{"formula": "CH₃CH₂CH₂CH₃ surface species on a NbSi₂(101̄2) slab with silicon termination", "xc": "detailed balance with unit sticking on optB88-vdW//rev-vdW-DF2", "remark": "the same calculation in rev-vdW-DF2 missed its lab check on binding energies", "log10 of the thermal desorption rate constant k_des in s⁻¹ at 200 °C": 10.6, "log10 of the thermal desorption rate constant k_des in s⁻¹ at 300 °C": 11.3, "log10 of the thermal desorption rate constant k_des in s⁻¹ at 400 °C": 11.8}
{"formula": "shorted MFM stack of VN(110)/o-Hf₀.₅Zr₀.₅O₂(001) (Pca21)/VN(110)", "case": "8 cation planes thick, ordered alloy, rock-salt VN strained to fit the film, single domain, polarization counted from cubic fluorite, planes counted from the interface that the polarization points away from", "xc": "r2SCAN+rVV10", "remark": "not checked against measurements; the electrode is strained by up to 6.4%; an electrode reconstructed; an interface reacted", "average cation Bader charge in cation layer 1 [e]": 2.59, "average cation Bader charge in cation layer 2 [e]": 2.66, "average cation Bader charge in cation layer 3 [e]": 2.67, "average cation Bader charge in cation layer 4 [e]": 2.67, "average cation Bader charge in cation layer 5 [e]": 2.67, "average cation Bader charge in cation layer 6 [e]": 2.67}
{"formula": "the reaction SiFI2* → SiFI* + I* on Si-terminated NiSi2(111)", "xc": "r2SCAN+rVV10//rev-vdW-DF2", "remark": "not checked against measurements", "surface reaction energy ΔE, each adsorbate in its own cell [eV]": 0.00}
{"formula": "fluorinated monoclinic ZrO2(-111), with 18.0 F per nm²", "case": "reaction Zr* + F* + CH4(g) → Zr(CH3)* + HF(g) at a top Zr atom (originally bonded to already come out onto the surface, 6.4 Å from its site, and has 6 F), in a rebuilt form of the surface, 1.33 nm² cell", "xc": "r2SCAN+rVV10", "remark": "not checked against measurements; includes a rearrangement of the surface; the surface has many rebuilt forms, and lower ones may exist; the surface is metastable, as it has a lower form", "ΔE of ligand uptake [eV]": 2.36}
{"formula": "bare (110) face of NiAl", "case": "Sn atom (in ClSn; bonded to Cl, and to Ni of the surface) of reacted SnCl4 (split into Cl3Sn (on Al and Ni) and Cl (on Al and Ni)), coverage 1.08 per nm²", "xc": "r2SCAN on r2SCAN+rVV10 geometries", "remark": "other products may be lower", "ground-state Bader charge of Sn [e]": 0.91, "final-state Bader charge of Sn, including the core-hole charge [e]": 0.81, "adsorbate's uptake of Bader electrons in response to core ionisation (overstates the charge transfer)": 1.01}
{"formula": "O vacancy with added F near the interface of amorphous HfO2 on monolayer WSe2", "case": "2.0 Å into the amorphous HfO2 from interface 1", "xc": "HSE06+D3(BJ)", "remark": "one site in one model", "net spin polarization N↑ − N↓ in charge state +1 [Bohr magnetons]": 0.00, "minimum bond length at the F atom (F–Hf bond), charge state +1 [Å]": 1.941, "intrinsic atomic orbital charge, F atom, q = +1 [e]": -0.53}
{"formula": "monoclinic HfO₂(1̄11) hydroxylated to 2.3 bridged and 2.3 terminal OH groups/nm²", "case": "surface Hf atom (bonded to 6 O, and to N of the adsorbate; 1.8 Å below the adsorbate-free surface's top heavy atom; one of 2 alike) beside reacted Zr(NMe2)4 (split into C6H18N3Zr (on Hf and O) and C2H7N (with H from the slab, with no bond to the surface)), coverage 0.76 per nm²", "xc": "r2SCAN ΔSCF on r2SCAN+rVV10 geometries", "remark": "its lab check passed, but had no case like this; other products may be lower; less sure for a transition metal in a compound", "hafnium 4f7/2 core-electron binding energy shift (ΔCEBE) from the same level in the substrate [eV]": -0.05, "Hf 4f7/2 core-level shift excluding final-state screening, relative to the same line of the substrate [eV]": -0.02, "ΔBE_final(Hf 4f7/2) vs. substrate peak [eV]": -0.03}
{"formula": "clean W(110)", "case": "HfI4 adsorbed on a full inhibitor layer of 3-hexyne (bound by hexyne → C6H9* + ½ H2; 3.4 per nm²), less one molecule per cell,, 1.48 nm² cell", "xc": "transition-state theory on r2SCAN+rVV10", "remark": "not checked against measurements; with estimated vibrations", "Arrhenius E_des for intact molecular desorption at 250 °C [eV]": 0.81, "log10 of the pre-exponential for desorption of the adsorbed molecule without reaction, in s⁻¹, at 250 °C": 18.8, "150 °C rate constant for desorption as the intact molecule, as log10(k/s⁻¹)": 9.1, "250 °C rate constant for desorption as the intact molecule, as log10(k/s⁻¹)": 11.0, "350 °C rate constant for desorption as the intact molecule, as log10(k/s⁻¹)": 12.2}
{"formula": "mono-H-terminated Si(111), one H per top-layer Si", "case": "etch step (*Si)3SiH + HF(g) + HF(g) → (*Si)3SiF + HF(g) + H2(g) (HF replacing H, with a second HF as the proton's relay), 1.15 nm² cell", "xc": "ωB97M-V//r2SCAN+rVV10", "remark": "r2SCAN+rVV10 missed its lab check on barriers", "intrinsic barrier from the adsorbed state [eV]": 1.55, "ΔETS (relative to the separated reactants) [eV]": 1.11, "barrier for the reverse step, starting from the adsorbed products [eV]": 2.36}
{"formula": "Rb–Tc pair (neutral atoms, isolated)", "case": "lowest electronic state found, relative to the separate atoms", "xc": "scalar-relativistic Hartree-Fock", "remark": "not checked against measurements", "interatomic potential energy U(r) at r = 0.8 Å [eV]": 493.4, "interatomic potential energy U(r) at r = 0.9 Å [eV]": 315.0, "interatomic potential energy U(r) at r = 1 Å [eV]": 202.6, "interatomic potential energy U(r) at r = 1.1 Å [eV]": 132.0, "interatomic potential energy U(r) at r = 1.2 Å [eV]": 87.29, "interatomic potential energy U(r) at r = 1.3 Å [eV]": 59.16}
{"formula": "purple gold (AuAl₂)", "xc": "RPBE + Boltzmann transport with electron-phonon scattering", "remark": "the same calculation in r2SCAN missed its lab check", "phonon contribution to the electrical resistivity at 295 K [μΩ·cm]": 6.42, "electron mean free path at 295 K, ρλ/ρph [nm]": 16.1}
{"formula": "amorphous Ta₂O₅ surface bearing 4.7 OH groups per nm²", "case": "reaction Hf(NMe2)4 → HfC8H24N4(H2)* (in which the surface's O-H bond parts, with what it took from the surface in brackets; Hf(NMe2)4 = tetrakis(dimethylamido)hafnium) at a full inhibitor layer of bis(dimethylamino)dimethylsilane (bound by SiMe2(NMe2)2 + H* → SiC4H12N* + C2H7N; 3.1 per nm²), less one molecule per cell,, 1.27 nm² cell", "xc": "HSE06-D3(BJ)//r2SCAN+rVV10", "remark": "not checked against measurements; one patch of a glass that a learned potential made; the slab has a lower form", "adsorbed-product state energy with respect to the isolated reactants [eV]": -1.83}
{"formula": "gaseous trimethoxy(phenyl)silane (SiPh(OMe)3)", "case": "C atom (bonded to 2 C and Si), isolated molecule", "xc": "PBEsol ΔSCF on r2SCAN+rVV10 geometries", "EB(C 1s) (E_vac = 0, calibrated to one experimental line) [eV]": 289.78, "XPS chemical shift of C 1s vs. C bonded to 4 H in CH₄(g) [eV]": -1.06}
{"formula": "h-BN", "sg": "P6₃/mmc, #194", "case": "boron-site hafnium", "xc": "HSE06", "remark": "this method missed its lab check", "maximum stable charge state [e]": 1, "lowest stable charge state q [e]": -1}
{"formula": "the reaction AlF* + H* → Al* + HF* on Al-terminated Al3Ti(110)", "xc": "harmonic transition-state theory on optB88-vdW//rev-vdW-DF2", "remark": "the same calculation in rev-vdW-DF2 missed its lab check on barriers; a lower path, on which other bonds change too, may exist", "log10 k_fwd (s⁻¹ per site, unit coverages) at 200 °C": -9.4, "log10 k_fwd (s⁻¹ per site, unit coverages) at 300 °C": -5.5, "log10 k_fwd (s⁻¹ per site, unit coverages) at 400 °C": -2.7, "log10 of the reverse rate constant in s⁻¹ at 300 °C, per site at unit coverages": 9.0}
{"formula": "Al₃Zr", "sg": "Pm3̄m, #221", "case": "vacancies created by randomly removing Zr atoms, 5.8 per 100 lattice sites, or 23% of the Zr sites", "xc": "GGA-PBEsol", "atomic RMSD from ideal lattice sites [Å]": 0.08, "largest principal strain against the perfect crystal at equal volume (in any cell, uncertain by up to 2 points) [%]": 0.1}
{"formula": "amorphous indium zinc oxide with an atomic In:Zn ratio of 1:5", "case": "O atom (bonded to 4 Zn at 1.93 to 2.00 Å) (the higher in coupling of 2 such), defect-free, quenched sample 1", "xc": "LAK on r2SCAN geometries", "remark": "such values missed their lab check; a learned potential made the glass; the sign means little, as η is near 1", "¹⁷O quadrupole coupling constant (C_Q) [MHz]": 1.55}
{"formula": "bare (100) face of TiN", "case": "reaction HexSH → C6H13S* + H* (by S-H scission, with the H going to the surface's N; HexSH = hexanethiol), 1.16 nm² cell", "xc": "optB88-vdW//r2SCAN+rVV10", "remark": "r2SCAN+rVV10 missed its lab check on barriers; crowded by its periodic images", "transition-state energy relative to the adsorbed state [eV]": 0.32}
{"formula": "aqueous conversion of [Zn(C4H5NO4)(H2O)3] (octahedral, singlet, ligand bound by 1 amine N and 2 carboxyl O) to [Zn(C4H5NO4)(H2O)4] (octahedral, singlet, ligand bound by 1 amine N and 1 carboxyl O)", "case": "balanced by liquid water; ligand, in any protonation state: L-aspartate", "xc": "LC-ωPBE-D3(BJ)/SMD//B3LYP-D4 with no outer waters", "remark": "not checked against measurements", "standard Gibbs energy difference (products − reactants) at 25 °C [kJ mol⁻¹]": 20.9}
{"formula": "nitrogen-doped t-HfO₂ (P42/nmc), anion-site dopant fraction 3.12%, compensating oxygen-vacancy fraction 1.56% of O sites", "case": "clamped to the polar phase's (111) plane at +2% biaxial strain, in its own lowest orientation, Hf32O61N2 cell", "xc": "r2SCAN+rVV10", "remark": "the tetragonal cell is distorted, and is tetragonal only on average", "crystal density [g/cc]": 10.422, "effective polar vibrational mode frequency [cm-1]": 267}
{"formula": "cubic BAs", "sg": "F4̄3m, #216", "case": "nickel interstitial, neutral", "xc": "HSE06", "radial distance R of the 4 nearest B atoms from Ni [Å]": 2.11, "radial force constant kr between Ni and each of its 4 nearest B neighbours [eV/Å²]": 3.8, "radial distance R of the 6 nearest As atoms from Ni [Å]": 2.45, "radial force constant kr between Ni and each of its 6 nearest As neighbours [eV/Å²]": 2.8}
{"formula": "hydrogen interstitial (H_i) in a-In-Ga-Zn-O with In:Ga:Zn = 2:2:1", "case": "168-atom sample no. 4", "xc": "HSE06", "remark": "a learned potential made the glass; not checked against measurements; the RPA puts such levels lower in energy", "(+1/-1) transition level below the conduction band minimum (most stable site for each charge state, hydride only for charge -1) [eV]": -0.62, "+1/-1 transition level depth below the conduction band edge, from the global-minimum site of each charge state [eV]": -0.06}
{"formula": "hydroxylated (101) surface of α-cristobalite SiO₂, 4.9 OH nm⁻², all single silanols", "case": "reaction O-HfCl3* + H2Se → O-HfCl2(SeH)* + HCl (co-reactant's ligand exchange; following O-H* + HfCl4 → O-HfCl3* + HCl; the grafted Hf is bonded to one O and one OH of the surface), 1.63 nm² cell", "xc": "r2SCAN+rVV10", "Bader charge of the reacting Hf atom at the transition state [e]": 2.50, "Bader charge of the reacting Cl atom at the transition state [e]": -0.48, "Bader charge of the reacting Se atom at the transition state [e]": -0.37, "Bader charge of the reacting H atom at the transition state [e]": 0.32}
{"formula": "Si dangling bond with two Si and one O back bonds near the Si(001)/HfO₂ interface", "case": "0.4 Å into the Si from interface 1, the upper (001) face of Si against HfO2, total charge +1, reaction: among the atoms of Si-H + H in a bond of the channel, a step that breaks Si-H, Si-O and Si-H and forms Si-Si, Si-H, O-H and Hf-O", "xc": "r²SCAN", "remark": "one path at one site in one model; a more direct path may be much lower; only H's modes are counted; not checked against measurements", "ΔE_ZPE‡ (forward, H) [eV]": -0.097, "zero-point vibrational energy (ZPVE) correction to the forward barrier height, deuterium case [eV]": -0.069, "zero-point contribution to the barrier of the back reaction with hydrogen [eV]": -0.181, "ZPE correction to the reverse activation energy (D) [eV]": -0.128, "zero-point energy contribution to ΔE of reaction, with hydrogen [eV]": 0.084, "ZPE correction to the reaction energy (D) [eV]": 0.060}
{"formula": "Li–Y pair (neutral atoms, isolated)", "case": "lowest electronic state found, head-on collision, by centre-of-mass energy", "xc": "scalar-relativistic LDA", "remark": "not checked against measurements", "minimum approach distance at an energy of 1 eV [Å]": 1.823, "minimum approach distance at an energy of 3 eV [Å]": 1.568, "minimum approach distance at an energy of 10 eV [Å]": 1.274, "minimum approach distance at an energy of 30 eV [Å]": 1.011, "minimum approach distance at an energy of 100 eV [Å]": 0.720, "minimum approach distance at an energy of 300 eV [Å]": 0.4992}
{"formula": "gas-phase reaction e + FeBr₂ → FeBr + Br⁺ + 2e", "xc": "PBE0-D3(BJ)//ωB97X-D3(BJ)", "remark": "not checked against measurements; a ground state's spin is unsure", "thermodynamic threshold energy at 0 K [eV]": 15.80}
{"formula": "diamond (C)", "case": "carbon self-interstitial complexed with a hydrogen interstitial, charge 0, spin 1/2, about Cs symmetry, nucleus: C with 3 C at 1.32 to 1.42 Å, part of the defect and with the most spin", "xc": "PBEsol on HSE06 geometries", "isotropic ¹³C hyperfine coupling constant [MHz]": 53.4, "¹³C anisotropic hyperfine parameter b (A∥ = a + 2b) [MHz]": 73.3, "spin density integrated over the atom's Voronoi cell [electrons]": 0.608}
{"formula": "the Σ35 (513)[11-2] symmetric tilt grain boundary in rock-salt TiC", "xc": "LAK + Landauer transport", "remark": "the same calculation in r2SCAN missed its lab check on pure metals' clean boundaries", "specific resistance [fΩ m²]": 9.72, "mean electron reflectance [%]": 76.1, "Landauer conductance divided by cross-sectional area [×10¹⁵ S/m²]": 0.07824}
{"formula": "amorphous indium gallium oxide with an atomic In:Ga ratio of 3:1", "case": "In atom (bonded to 5 O; 3.72 Å from the defect) at an O vacancy holding one H (charge +1; as H on metal; the missing O was bonded to 4 In; nearest metals In at 2.1 Å, In at 2.2 Å, In at 2.3 Å, In at 3.0 Å and Ga at 3.3 Å)", "xc": "r²SCAN", "remark": "such values missed their lab check, which had only other elements; a learned potential made the glass", "¹¹⁵In C_Q [MHz]": -227, "quadrupolar asymmetry": 0.67}
{"formula": "amorphous In-Ga-Zn oxide (In:Ga:Zn = 3:1:2)", "case": "O atom (bonded to 2 In and 1 Ga; 3.14 Å from the defect) at interstitial H (charge -1; as H on metal; nearest metals Zn at 1.6 Å, Zn at 1.7 Å, Ga at 3.1 Å, In at 3.3 Å and In at 3.3 Å)", "xc": "HSE06 on r2SCAN geometries", "remark": "such values missed their lab check; a learned potential made the glass; usually not the lowest form at this charge", "¹⁷O quadrupole coupling constant (C_Q) [MHz]": 5.44}
{"formula": "a-InGaZnO (In:Ga:Zn = 1:3:6)", "case": "O atom (bonded to 1 Ga and 2 Zn at 1.83 to 1.95 Å), defect-free, quenched sample 3", "xc": "r2SCAN with semicore states", "remark": "such values missed their lab check; a learned potential made the glass", "¹⁷O quadrupole coupling constant (C_Q) [MHz]": 4.61}
{"formula": "Ir(CH2CHCHCH2)Cp adsorbed on Ir(211)", "xc": "detailed balance with unit sticking on r2SCAN+rVV10//rev-vdW-DF2", "remark": "the same calculation in rev-vdW-DF2 missed its lab check on binding energies", "log10 of the thermal desorption rate constant k_des in s⁻¹ at 200 °C": -35.6, "log10 of the thermal desorption rate constant k_des in s⁻¹ at 300 °C": -26.1, "log10 of the thermal desorption rate constant k_des in s⁻¹ at 400 °C": -19.5}